Task: estimate the scalar-relativistic r²SCAN result for an isolated pair of neutral Cl and Co atoms (lowest electronic state found, positive if the Co end is positive).
Answer: electric dipole moment μ(r = 1.1 Å) 1.27 D, electric dipole moment μ(r = 1.2 Å) 1.61 D, electric dipole moment μ(r = 1.3 Å) 1.80 D, electric dipole moment μ(r = 1.4 Å) 2.01 D, electric dipole moment μ(r = 1.5 Å) 2.54 D and electric dipole moment μ(r = 1.6 Å) 2.80 D

Q: What does r²SCAN-D4//ωB97X-D3(BJ) give for the gas-phase dissociative electron attachment e⁻ + CoFCl2 → CoFCl + Cl⁻ (remark: not checked against measurements)?
A: The thermodynamic energy threshold E_thr at 0 K is -0.81 eV.

Task: estimate the PBEsol + transition-state theory with r²SCAN vibrations result for substitutional Mo on the Si sublattice paired with a single Si vacancy in pentamolybdenum trisilicide (I4/mcm) (remark: the same calculation in r2SCAN missed its lab check on diffusion in compounds).
Answer: log₁₀ of the defect's own diffusivity parallel to c (cm²/s, not multiplied by defect concentration) at 300 °C -35.0

Task: estimate the r²SCAN+rVV10 result for the band of the rock of CH3 bonded to Si (mixed with the antisymmetric Si-C stretch of CH3 bonded to Si; motion of the slab's own bonds; the 3rd highest in wavenumber of 3 such; 3 modes per cell) at the reacting site after the step O-H* + SiMe3Cl → O-SiMe3* + HCl on amorphous SiO2 slab bearing 4.1 OH per square nanometer of surface (in-plane cell area of 1.5 nm²) (remark: not checked against measurements; one small patch, and a learned potential made the glass; the product may have lower forms; less sure, as it couples to atoms that were held).
Answer: IR intensity per cell with the field normal to the surface 27 km/mol

Q: What does HSE06 give for interstitial silver diffusion in hexagonal gallium nitride (path: the lowest for long-range travel within one plane, charge +1) (remark: a rival form or path lies close; not checked against measurements)?
A: The migration volume (positive if pressure raises the barrier) is 0.1 Å³, the strain derivative of the migration barrier for biaxial strain in the (001) plane (tensile positive) is -58 meV/%, the lower limit over orientations of the slope of hopping barrier versus tensile strain, uniaxial loading along [100] is -25 meV/% and the upper limit over orientations of the slope of hopping barrier versus tensile strain, uniaxial loading along [100] is -9 meV/%.

Q: What does B2GP-PLYP-D3(BJ)//ωB97X-D3(BJ) give for the gas-phase dissociation Si(OH)(OMe)3 → Si(OMe)3 + OH (remark: not checked against measurements)?
A: The BDE at 0 K is 5.84 eV.

Task: estimate the LAK on r²SCAN geometries result for an O atom (bonded to 1 In and 2 Ga; 2.92 Å from the defect) at an O vacancy holding two H (charge 0; as two H on metals; the missing O was bonded to 2 In and 2 Zn; nearest metals Zn at 1.8 Å, Zn at 2.0 Å, In at 2.2 Å, Ga at 3.4 Å and Ga at 3.5 Å) in a-InGaZnO4 cooled at a rate of 270 × 10¹² K/s (remark: such values missed their lab check; a learned potential made the glass; includes a lasting rearrangement of the glass).
Answer: C_Q (e²qQ/h) of ¹⁷O 4.26 MHz

Q: What does CCSD(T)//ωB97X-D3(BJ) give for gaseous COF2 (name: carbonyl fluoride)?
A: The ionization energy without geometry relaxation is 13.66 eV and the AIE is 12.95 eV.

Task: estimate the r²SCAN ΔSCF on r²SCAN+rVV10 geometries result for a surface Si atom (bonded to H and 2 Si, and to C of the adsorbate; 0.1 Å above the adsorbate-free surface's top heavy atom) beside reacted CO2 (inserted into a surface Si-Si bond) on Si(100)-(2×1), with one H on each dimer atom (coverage 0.85 per nm²) (remark: other products may be lower).
Answer: Si 2p3/2 BE (vs. E_vac of the adsorbate-free surface, one-point calibration to experiment) 104.40 eV, Si 2p3/2 binding energy shift relative to the substrate peak 0.55 eV, initial-state contribution to the Si 2p3/2 core-level shift relative to the substrate peak 0.06 eV and relaxation contribution to the Si 2p3/2 chemical shift with respect to the substrate peak 0.49 eV

Q: What does CCSD(T)//ωB97X-D3(BJ) give for the gas-phase dissociative ionization e⁻ + Mg(vinyl)Cl → MgCl⁺ + C2H3 + 2 e⁻ (remark: not checked against measurements)?
A: The thermodynamic energy threshold E_thr at 0 K is 10.78 eV.

Task: estimate the PBEsol on r²SCAN+rVV10 geometries result for Al substituting for Hf at the 180° domain wall on (100) in ferroelectric orthorhombic (Pca2_1) HfO2 (defect of charge -1 at (0, 0, 0) in paraelectric parent coordinates, one per 51 Å² of wall, tetragonal pattern unreversed, polar layers unshifted) (remark: not checked against measurements; the fixed cell favours places midway through a step; uncorrected for its images' field, which can attract the wall).
Answer: Eb to the domain wall (positive if attractive) 0.074 eV

Q: What does transition-state theory on optB88-vdW//r²SCAN+rVV10 (no better than guessing on published processes) give for the initial uptake of (cyclopentadienyl)tris(dimethylamido)hafnium with no inhibitor on bare Cu(111) versus amorphous Ta2O5 with 4.7 OH per nm² (precursor at 10 Pa) (remark: r2SCAN+rVV10 missed its lab check on sticking probabilities; first steps on ideal surfaces, not a film's selectivity; one patch of a glass that a learned potential made; the slab has a lower form; this approach missed its lab check on selectivity; uptake on Cu(111) may be too high; uptake on Ta2O5 may be too high)?
A: The log10[uptake rate on Cu(111) / uptake rate on Ta2O5] at 150 °C is -0.1, the log10[uptake rate on Cu(111) / uptake rate on Ta2O5] at 250 °C is -0.8 and the log10[uptake rate on Cu(111) / uptake rate on Ta2O5] at 350 °C is -1.6.